Formula & Symmetry & System & Method & Result \\
\hline
MoGeO2 & R-3m & - & PBEsol & lowest optical phonon at the zone centre (negative if imaginary) 75.74 cm⁻¹ \\
CrAl & Imma & - & SCAN & density of states within about 0.4 eV of the Fermi level 0.770 states/eV per atom \\
SrMnF₆(11-20) & R-3m, no. 166 & slab thickness = 3.6 Å & PBEsol+U & largest spin moment on one atom 2.854 μB \\
Ba₃GaO₅ & I4/mcm, no. 140 & neutral barium vacancy (8-fold site), 36-atom cell, μi = μi(pure element) & r²SCAN & defect formation energy 9.3 eV \\
Mo4AlS8 & I-4m2 & - & r2SCAN+D3(BJ) & net moment 0.1 μB per atom \\
Sc₄Zr₅(110) & I4/mmm, no. 139 & slab thickness = 6.7 Å & r2SCAN+D3(BJ)-ATM & density of states within about 0.2 eV of the Fermi level 1.769 states/eV per atom \\
Zr₂Ir₃Ni₃ & Pmmm, no. 47 & iron incorporated on the iridium sublattice (site 3 of 3), 16.7% Fe substitution & r²SCAN & density of states within about 0.4 eV of the Fermi level 0.515 states/eV per atom; spin polarisation near the Fermi level -29.07 %; net spin moment of the cell 5.282 μB; largest spin moment on one atom 2.843 μB \\
MgYPt₂ & - & thin film exposing the (110) face, t ≈ 7 Å, outermost Mg atoms replaced with In & rev-vdW-DF2 & density of states within about 0.2 eV of the Fermi level 0.360 states/eV per atom \\
Rb₂NbCl₆(111) & Fm-3m, no. 225 & slab thickness = 23.0 Å & r²SCAN & density of states within about 0.2 eV of the Fermi level 1.221 states/eV per atom \\
InSbTe₂(10-10) & R-3m, no. 166 & slab thickness = 7.7 Å & MACE-MPA-0 (machine-learned potential) & surface energy 0.2 J/m² \\
Ba₄HfO₆ & R-3c, no. 167 & lanthanum incorporated on the barium sublattice (6-fold site), 1 out of 16 & r²SCAN & substitution energy -0.4 eV \\
Ga₅Al₂As₇ & Imm2, no. 44 & neutral arsenic on the gallium site (site 3 of 3), 28-atom simulation cell & SG4 & calculated widest gap near the Fermi level 0.259 eV; calculated gap between filled and empty levels 0.259 eV \\